CoLa₃Mg (space group #12) by r²SCAN -> average La Bader charge 0.76 e, average Mg Bader charge -0.80 e, average Co Bader charge -1.48 e